Calculated properties

DFT (r2SCAN) gives intermetallic Pd2AgZn3 (P4/mmm, No. 123) a C11 of 176 GPa, a C12 of 104 GPa, a C13 of 130 GPa, a C33 of 136 GPa, a C44 of 73.0 GPa and a C66 of 52.1 GPa.